DFT results

Al3FeC3 (R-3m), random alloy; r2SCAN; mixing enthalpy ΔH$_{mix}$: 108.2 meV atom⁻¹; regular solution parameter Ω: 1.010 eV per shared site; mass density: 3.60 g/cm3; excess volume over the linear Vegard interpolation between end members: 3.4 %
(Sc$_x$In$_{1-x}$)$_2$Si$_2$O$_7$ (x = 0.1) (C2/m), random substitutional alloy; r2SCAN; mixing enthalpy ΔH$_{mix}$: 0.8 meV atom⁻¹; regular solution parameter Ω: 0.051 eV per shared site; mass density: 4.85 g/cm3; excess volume over the linear Vegard interpolation between end members: 0.0 %
Ca$_x$La$_{1-x}$VO$_3$ (x = 0.375) (Pnma), random substitutional alloy; r2SCAN+U; mixing enthalpy ΔH$_{mix}$: -5.2 meV atom⁻¹; regular solution parameter Ω: -0.111 eV per shared site; net spin magnetization: 0.00 Bohr magnetons per atom; mass density: 5.73 g/cm3; excess volume over the linear Vegard interpolation between end members: 0.2 %
CaZr$_x$Rh$_{1-x}$O$_3$ (x = 0.5) (Pnma), random substitutional alloy; r2SCAN; mixing enthalpy ΔH$_{mix}$: 19.8 meV atom⁻¹; regular solution parameter Ω: 0.396 eV per shared site; net spin magnetization: 0.10 Bohr magnetons per atom; mass density: 5.09 g/cm3; excess volume over the linear Vegard interpolation between end members: 0.2 %
Nb$_2$Ga$_{0.5}$Sn$_{0.5}$C (P6$_3$/mmc), random substitutional alloy; r2SCAN; mixing enthalpy ΔH$_{mix}$: -0.2 meV atom⁻¹; regular solution parameter Ω: -0.004 eV per shared site; mass density: 8.00 g/cm3; excess volume over the linear Vegard interpolation between end members: -0.1 %
Al$_x$Rh$_{1-x}$P (x = 0.933) (F$\bar{4}$3m), random substitutional alloy; r2SCAN; mixing enthalpy ΔH$_{mix}$: 51.9 meV atom⁻¹; regular solution parameter Ω: 1.668 eV per shared site; mass density: 2.57 g/cm3; excess volume over the linear Vegard interpolation between end members: 0.1 %
Ru$_x$Rh$_{1-x}$Al (x = 0.733) (Pm$\bar{3}$m), random substitutional alloy; r2SCAN; mixing enthalpy ΔH$_{mix}$: -25.1 meV atom⁻¹; regular solution parameter Ω: -0.257 eV per shared site; mass density: 8.07 g/cm3; excess volume over the linear Vegard interpolation between end members: -0.1 %
FeSi$_{1-x}$Rh$_x$ (x = 0.5) (Pm$\bar{3}$m), random substitutional alloy; r2SCAN (remark: The cell didn't keep the structure that is given, since its atoms moved up to 1.6 Å from their sites and it was strained by 10%, so its values are those of a distorted form); mixing enthalpy ΔH$_{mix}$: 62.8 meV atom⁻¹; regular solution parameter Ω: 0.502 eV per shared site; net spin magnetization: 1.42 Bohr magnetons per atom; mass density: 7.95 g/cm3; excess volume over the linear Vegard interpolation between end members: 9.9 %